CrAm6Si2S14 in P3, no. 143 by r2SCAN → N(EF) with SOC 0.63 per eV per atom
Rb2U2VSe6 in C2/m by r2SCAN+rVV10 → N(EF) with SOC 0.21 per eV per atom
CaIrGaSn in C2/m, no. 12 by r2SCAN → N(EF) with SOC 0.41 per eV per atom
Mg4Au5Bi in P4/mmm, no. 123 by r2SCAN → N(EF) with SOC 0.26 per eV per atom